First-principles data

crystal  symmetry  functional  result
InAuPt2Mg2La3  Amm2  DFT-r2SCAN  enthalpy of formation -0.9 eV atom⁻¹
YCI  C2/m  r²SCAN+rVV10  V_zz(Y) -6.66 ×10²¹ V/m²; η_Q(Y) 0.25; V_zz(C) -4.98 ×10²¹ V/m²; η_Q(C) 0.16; V_zz(I) 8.25 ×10²¹ V/m²; η_Q(I) 0.30
In2SbAs  P-4m2  r²SCAN+rVV10  Fermi-level DOS projected onto In 5s orbitals (per eV per In atom) 0.00; Fermi-level DOS projected onto In 5p orbitals (per eV per In atom) 0.00; Fermi-level DOS projected onto Sb 5s orbitals (per eV per Sb atom) 0.00; Fermi-level DOS projected onto Sb 5p orbitals (per eV per Sb atom) 0.004; Fermi-level DOS projected onto As 4s orbitals (per eV per As atom) 0.00; Fermi-level DOS projected onto As 4p orbitals (per eV per As atom) 0.003
ReTmNa2N4  Pmn21  DFT-r2SCAN  splitting of the top two valence bands 0.00 eV